| crystal | symmetry | functional | result |
|---|---|---|---|
| Pt8Sn | I4/mmm, no. 139 | r2SCAN | average Bader charge of Pt -0.17 e; average Bader charge of Sn 1.33 e |
| MgFe4P12 | Im-3, no. 204 | r2SCAN | average Bader charge of Mg 1.70 e; average Bader charge of Fe 0.32 e; average Bader charge of P -0.25 e |
| SrAg6In2 | P4/mmm | r2SCAN | average Bader charge of Sr 1.42 e; average Bader charge of Ag -0.19 e; average Bader charge of In -0.15 e |
| AgI3O8 | I-4, no. 82 | r2SCAN | average Bader charge of Ag 0.77 e; average Bader charge of I 2.70 e; average Bader charge of O -1.11 e |
| Pd3Ag4Bi | I4/mmm, no. 139 | r2SCAN | average Bader charge of Pd -0.21 e; average Bader charge of Ag 0.07 e; average Bader charge of Bi 0.37 e |
| Ba2AgGa4Al3 | P-4m2, no. 115 | r2SCAN | average Bader charge of Ba 1.19 e; average Bader charge of Ag -0.51 e; average Bader charge of Ga -0.99 e; average Bader charge of Al 0.70 e |
| Rb3Sc3SnSe8 | R-3m, no. 166 | r²SCAN+rVV10 | average Bader charge of Rb 0.80 e; average Bader charge of Sc 1.83 e; average Bader charge of Sn 1.39 e; average Bader charge of Se -1.16 e |
| LaPdAu2 | Pmmn, no. 59 | r2SCAN | average Bader charge of La 1.61 e; average Bader charge of Pd -0.44 e; average Bader charge of Au -0.58 e |
| RhIrZn2 | Fm-3m, no. 225 | r2SCAN | average Bader charge of Rh -0.34 e; average Bader charge of Ir -0.75 e; average Bader charge of Zn 0.55 e |
| CoRuS4 | P21/c, no. 14 | r2SCAN | average Bader charge of Co 0.74 e; average Bader charge of Ru 0.68 e; average Bader charge of S -0.35 e |
| CdReO4F | C2/m, no. 12 | r2SCAN | average Bader charge of Cd 1.51 e; average Bader charge of Re 2.97 e; average Bader charge of O -0.93 e; average Bader charge of F -0.76 e |
| Sc4PdAl | F-43m | r2SCAN | average Bader charge of Sc 1.19 e; average Bader charge of Pd -2.69 e; average Bader charge of Al -1.81 e |
| FePd6Cu5 | Cmmm, no. 65 | r2SCAN | average Bader charge of Fe 0.85 e; average Bader charge of Pd -0.33 e; average Bader charge of Cu 0.23 e |
| La6Ag2In | Immm, no. 71 | r2SCAN | average Bader charge of La 0.77 e; average Bader charge of Ag -1.40 e; average Bader charge of In -1.84 e |
| yttrium orthoscandate | Imma, no. 74 | r2SCAN | average Bader charge of Y 2.22 e; average Bader charge of Sc 2.08 e; average Bader charge of O -1.43 e |
| Ba2Rh | P-3m1 | r²SCAN+rVV10 | average Bader charge of Ba 0.84 e; average Bader charge of Rh -1.68 e |
| Ni8Al2As | Immm, no. 71 | r2SCAN | average Bader charge of Ni -0.47 e; average Bader charge of Al 1.96 e; average Bader charge of As -0.16 e |
| Ba3ZnGa2 | Cmmm, no. 65 | r2SCAN | average Bader charge of Ba 1.08 e; average Bader charge of Zn -0.94 e; average Bader charge of Ga -1.15 e |
| Mg5NbRh6 | Cmmm, no. 65 | r2SCAN | average Bader charge of Mg 1.59 e; average Bader charge of Nb 1.36 e; average Bader charge of Rh -1.55 e |
| Sr2VN3 | Cmcm, no. 63 | r2SCAN | average Bader charge of Sr 1.49 e; average Bader charge of V 1.91 e; average Bader charge of N -1.63 e |
| KCuPdSe5 | P21/m, no. 11 | r2SCAN | average Bader charge of K 0.84 e; average Bader charge of Cu 0.42 e; average Bader charge of Pd 0.14 e; average Bader charge of Se -0.28 e |
| MnNi4Zn | C2/m | r2SCAN | average Bader charge of Mn 0.65 e; average Bader charge of Ni -0.21 e; average Bader charge of Zn 0.18 e |
| Pd7Cu3 | C2/m, no. 12 | r2SCAN | average Bader charge of Pd -0.12 e; average Bader charge of Cu 0.29 e |
| Sc4GaTe3 | P2/c, no. 13 | r2SCAN | average Bader charge of Sc 1.54 e; average Bader charge of Ga -2.02 e; average Bader charge of Te -1.38 e |
| Ni2Rh3Pt | C2/m, no. 12 | r2SCAN | average Bader charge of Ni 0.28 e; average Bader charge of Rh -0.02 e; average Bader charge of Pt -0.50 e |
| MgRh3B | Imm2, no. 44 | r2SCAN | average Bader charge of Mg 1.60 e; average Bader charge of Rh -0.58 e; average Bader charge of B 0.13 e |
| MoRu2Zn | Fm-3m, no. 225 | r2SCAN | average Bader charge of Mo 0.85 e; average Bader charge of Ru -0.58 e; average Bader charge of Zn 0.30 e |
| Sc4TiAl | Cmmm, no. 65 | r2SCAN | average Bader charge of Sc 0.73 e; average Bader charge of Ti -0.76 e; average Bader charge of Al -2.16 e |
| PtIrSe4 | P2/m | r²SCAN+rVV10 | average Bader charge of Pt 0.13 e; average Bader charge of Ir 0.25 e; average Bader charge of Se -0.09 e |
| Rb2CrF6 | Fm-3m, no. 225 | r²SCAN+U | average Bader charge of Rb 0.93 e; average Bader charge of Cr 2.31 e; average Bader charge of F -0.69 e |
| Ca4Ti4GeSi3O20 | P1 | r2SCAN | average Bader charge of Ca 1.64 e; average Bader charge of Ti 2.40 e; average Bader charge of Ge 2.46 e; average Bader charge of Si 3.31 e; average Bader charge of O -1.43 e |
| NbNi5Pt6 | Cmmm, no. 65 | r2SCAN | average Bader charge of Nb 1.68 e; average Bader charge of Ni 0.32 e; average Bader charge of Pt -0.55 e |